Computed values

Within DFT-LDA, MoP (P6<sub>3</sub>/mmc) is found to have a near-Fermi-level density of states (DOS, window half-width ≈ 0.2 eV) of 0.417 states/eV per atom.
TiNb<sub>3</sub>Al<sub>2</sub>C<sub>2</sub> (P3m1) ((0001) plane strained biaxially by -1.2%) was studied in DFT-LDA, where its near-Fermi-level density of states (DOS, window half-width ≈ 0.2 eV) equals 0.352 states/eV per atom.
Cd<sub>3</sub>S<sub>2</sub>Te (P-3m1) was studied in r2SCAN meta-GGA, where its near-Fermi-level density of states (DOS, window half-width ≈ 0.2 eV) equals 0.149 states/eV per atom.
Co<sub>3</sub>Pt<sub>2</sub>Ni<sub>3</sub> (P-4m2) ((001) plane strained biaxially by +2%) was studied in DFT-LDA, where its near-Fermi-level density of states (DOS, window half-width ≈ 0.2 eV) equals 1.310 states/eV per atom, its spin polarisation near the Fermi level equals -59.87 % and its largest single-site spin moment (m<sub>max</sub>) equals 1.739 μB.